DFT results

According to r2SCAN+U, Ba2Eu2Cu2Ti2O11 (P4/mmm) has a first-neighbor distance r(Ti–O) of 1.87 Å, a first-neighbor distance r(Cu–O) of 1.96 Å, a first-neighbor distance r(Eu–O) of 2.44 Å and a first-neighbor distance r(Ba–O) of 2.78 Å. At the r2SCAN+rVV10 level, tetragonal CeAuSb<sub>2</sub> (P4/nmm) shows a first-neighbor distance r(Au–Sb) of 2.86 Å, a shortest Sb–Sb distance of 3.12 Å and a first-neighbor distance r(Ce–Sb) of 3.22 Å. At the DFT-r2SCAN level, tetragonal RaAg<sub>2</sub>GeS<sub>4</sub> (I-42m) shows a first-neighbor distance r(Ge–S) of 2.22 Å, a first-neighbor distance r(Ag–S) of 2.62 Å and a first-neighbor distance r(Ra–S) of 3.29 Å. According to DFT-r2SCAN, tetragonal La<sub>2</sub>ScPd<sub>4</sub>Sn<sub>3</sub> (P-4m2) has a first-neighbor distance r(Pd–Sn) of 2.60 Å, a first-neighbor distance r(Sc–Pd) of 2.71 Å and a first-neighbor distance r(La–Pd) of 3.42 Å.